Simulation summary

gas-phase dissociative ionization e⁻ + EtPO3H2 → CH2P(O)(OH)2⁺ (rearranged) + CH3 + 2 e⁻, parent molecule: ethylphosphonic acid by PBE0-D3(BJ)//ωB97X-D3(BJ) (remark: not checked against measurements) => thermochemical threshold energy at 0 K 11.96 eV
H-covered Si(110) with one adatom bound to each topmost Si, etch step (*Si)(*SiH)2SiF + HCl(g) → (*SiH)2SiClF + *SiH (HCl breaking the Si-Si back bond), 1.25 nm² cell by r²SCAN+rVV10 (remark: this method missed its lab check on barriers) => activation barrier (from the adsorbed state) 2.08 eV, transition-state energy (relative to the separated reactants) 1.85 eV, reverse barrier 2.48 eV
first transition state in the aqueous cleavage of the Si-Si bond of SiH3-SiH3 (a cluster model of silicon) by HF2⁻ with NH4⁺, 3 further explicit waters, etchant at 1 mol/L, its parts already together, associative path; at this point: Si-F forms by ωB97M-V/SMD//B3LYP-D4 => Si-Si Wiberg bond order (bond to the leaving group) 0.93, intrinsic atomic orbital charge on the central Si 0.53 e, intrinsic atomic orbital charge on the leaving Si 0.28 e, Si-F Wiberg bond order (forming bond) 0.16
amorphous HfO₂ with 6.7×10¹⁴ OH/cm², reaction MoCl5 → MoCl4* + Cl* at a full inhibitor layer of acetylacetone (enol) (bound by Hacac + OH* → C5H7O2* + H2O; 3.3 per nm²), less one molecule per cell,, 1.19 nm² cell, gas at 10 Pa by transition-state theory on HSE06-D3(BJ)//r²SCAN+rVV10 (remark: not checked against measurements; from a constrained structure, not a true saddle; its electronic state is in doubt; one patch of a glass that a learned potential made; other bonds change too; the product can fall back, so it assumes a further step that takes 1 s; the top may be a constrained point on the way into the layer; with estimated vibrations) => log10 of the net rate per site in s⁻¹, ignoring competing reactions (250 °C) 1.7, log10 of the net rate per site in s⁻¹, ignoring competing reactions (400 °C) 1.1, log10 of the net rate per site in s⁻¹, ignoring competing reactions (550 °C) -1.1